r2SCAN+D4 run on Li2RaSiS4 (#121) finished: mean atomic volume = 22.7 Å^3/atom
PBEsol run on Hf3TiIn (#44), uniaxial [100] strain of +3%, laterally clamped finished: lowest optical phonon frequency at Γ (imaginary shown as negative) = 49.77 1/cm
M05 run on InAl2PAs2 (#119), uniaxial strain ∥ [110]: -1% finished: computed minimum vertical band gap = 2.881 eV
r2SCAN+D3(BJ)+SOC run on VWGe2Si2 (#12) finished: E_f = -0.19 eV/atom